We ran DFT (PBEsol) on GaBP2 (R3m) (+1.5% uniaxial strain along [11-20]) and found that its lattice parameter along the a axis is 3.512 Å, its lattice parameter c is 17.55 Å, its calculated density is 3.752 g/cm³, its mean nearest-neighbour distance is 2.067 Å, its smallest first-neighbour distance of boron is 1.955 Å and its maximum first-shell bond length around boron is 2.132 Å.
When D022 niobium trialuminide (P = 5 GPa) is calculated with DFT (PBEsol), the lattice parameter along the a axis is 3.781 Å, the lattice parameter c is 8.463 Å, the calculated density is 4.773 g/cm³, the mean nearest-neighbour distance is 2.673 Å, the smallest first-neighbour distance of aluminum is 2.673 Å and the maximum first-shell bond length around aluminum is 2.837 Å. As measured, NbAl3 (DO22, I4/mmm) at ambient pressure has a density of 4.5 g/cm³ (approximate). As measured, NbAl3 (D0_22, I4/mmm) at ambient pressure has a = 3.845, c = 8.601 Å.